We ran r²SCAN on an AgBaGaMg2(100) slab (No. 107) (4.7 Å film) and found that its surface energy γ is 0.73 J/m².
We ran r²SCAN on the (100) surface of CoAg3Cu2 (C2/m) (12.3 Å film) and found that its surface energy γ is 1.30 J/m².
We ran r²SCAN on a BaCa8Sr4(110) slab (No. 12) (15.5 Å film) and found that its surface energy γ is 0.51 J/m².
When an AlCu2Ta(110) slab (No. 99) (6.0 Å film) is calculated with r²SCAN, the surface energy γ is 2.11 J/m².